First-principles data

compound & space group & system & method & surface energy [J/m2] \\
\hline
Ta3Nb2VC6 & C2/m & (010) surface, 14.0 Å film & r²SCAN & 3.37 \\